Simulation summary

* otherwise unpassivated Si(001)-(2×1) with Ge in the topmost layer, reaction GaCH3* → Ga* + CH3* (decomposition of an adsorbed fragment; the group's CH3 moves to a surface Ge atom that is two bonds from its site) bridging the two atoms of one dimer (Ge and Ge), 2.36 nm² surface cell: r2SCAN+rVV10 (remark: the surface rearranged as it relaxed) C-Ge distance at the transition state (a bond that the reaction forms) 2.54 Å, Ga-C distance at the transition state (a bond that the reaction breaks) 2.16 Å, lower bound on the transition state's imaginary frequency 212 cm-1
* unpassivated, adsorbate-free Ge(001) surface, 2×1, reaction C2H4(g) → C2H4* (addition to dangling bonds; one C atom bonds to each site) at the two atoms of one dimer (bare Ge and bare Ge), 2.56 nm² surface cell: r2SCAN+rVV10 C-Ge distance at the transition state (a bond that the reaction forms, shorter of two) 2.19 Å, C-Ge distance at the transition state (a bond that the reaction forms, longer of two) 2.79 Å, lower bound on the transition state's imaginary frequency 156 cm-1